Simulation summary

DFT (r2SCAN) run on Y3RuGa3Si2 (P-62m) finished: absorption of a small sphere in water (400 to 700 nm) = 9.0 μm²/μm³, absorption of a small sphere in water (700 to 1350 nm) = 3.7 μm²/μm³
DFT (r2SCAN) run on ordered MnSb0.5As0.5 (P-6m2) finished: absorption of a small sphere in water (400 to 700 nm) = 22 μm²/μm³, absorption of a small sphere in water (700 to 1350 nm) = 5.9 μm²/μm³